Computed values

Within r²SCAN molecular dynamics, the recoil ejection of H from the surface of HF/Si(100) at a coverage of 3.4 HF per nm² (starting from the clean p(2×2) buckled-dimer surface) (T = 0 K, cell area A = 1.18 nm², outward recoil ⊥ surface, H bound to 1 surface Si, height −0.08 Å relative to the topmost atom) (remark: this method missed its lab check on differences between elements' cohesive energies) is found to have a threshold recoil energy of 3.60 eV and a threshold recoil energy divided by the unrelaxed removal energy of 1.03.
Zn-precovered Mo(110) (14.3 Zn per nm²) with adsorbed MoOCl3 (1.12 nm² of surface per periodic cell) was studied in optB88-vdW//rev-vdW-DF2 (remark: the same calculation in rev-vdW-DF2 missed its lab check on clean surfaces), where its Ead (negative = bound) equals -1.90 eV.
Within RPBE//rev-vdW-DF2, cleavage of hydrogen from surface-bound HCN, with CN and H both staying adsorbed, on NiAl(100) terminated by aluminum is found to have a forward activation barrier from the adsorbed reactant of 1.18 eV and a transition-state energy relative to the gas-phase reactant of -0.54 eV.
Within HSE06 on r²SCAN geometries, F-43m GaP containing 7.7×10²⁰ cm⁻³ of Cd_Ga defects (3.12% of Ga sites) (neutral dopants on a regular lattice, r2SCAN cell of the dopant-free crystal, SOC off) (remark: not checked against measurements) is found to have a Fermi level penetration into the valence band (rigid bands of the pure host, same hole density) of 0.219 eV and a D(EF) for rigid bands of the pure host at matched hole density of 5.4e+21 per eV per cm³.
Within TASK, interstitial O near the interface of amorphous Al2O3 on monolayer MoS2 (0.4 Å into the monolayer MoS2 from interface 1, bonded to 1 S at charge 0, bonded to 2 Al + 1 H at charge -2) (remark: one site in one model; one charge is only metastable; includes a wider rearrangement of the stack; the defect moves or rebonds away from this site; not converged with the cell's size; its depth differs with its charge; the same calculation in HSE06 missed its lab check) is found to have a defect level (0/-1) above the valence band edge of monolayer MoS2 of 3.10 eV and a defect level (0/-2) above the valence band edge of monolayer MoS2 of 2.25 eV.
Within HSE06 ΔSCF on r²SCAN+rVV10 geometries, a V atom (in Cl3HOV; bonded to O and 3 Cl, and to O of the surface) of the adsorbed product of the step O-H* + VOCl3 → O-VCl3(OH)* on α-cristobalite SiO2(101) with 4.9 single silanols per nm² (coverage 0.61 per nm²) (remark: its lab check passed, but had no case like this; its calibration, in a metal, may not carry over; the product may have lower forms; less sure, as electrons probably drifted into a level that the hole pulls down; less sure for a transition metal in a compound) is found to have a V 2p3/2 core ionization energy (relative to the vacuum level of the surface with no adsorbate, calibrated using one experimental peak) of 524.18 eV.
CH3CH(CH3)OH* dissociating to CH3CH(CH3)O* + H* on Ru(0001) at 3.1 Me-amd/nm² (1.59 nm² cell, Me-amd: N,N'-dimethylacetamidinate) was studied in rev-vdW-DF2 (remark: this method missed its lab check on clean surfaces' barriers), where its forward activation barrier from the adsorbed reactant equals 0.73 eV and its transition-state energy relative to the gas-phase reactant equals 0.34 eV.
Within r²SCAN ΔSCF on r²SCAN+rVV10 geometries, an In atom (in C2H6In; bonded to 2 C, and to O and F of the surface) of reacted InMe3 (split into C2H6In (on F and O) and CH3 (on Zn)) on ZnO(10-10) (wurtzite), fluorinated, 11.9 F per square nanometre (surface coverage 0.75 nm⁻²) (remark: its lab check passed, but had no case like this; the surface is metastable, as it has a lower form; its calibration, in a metal, may not carry over; other products may be lower) is found to have an In 3d5/2 core ionization energy (relative to the vacuum level of the surface with no adsorbate, calibrated using one experimental peak) of 451.31 eV.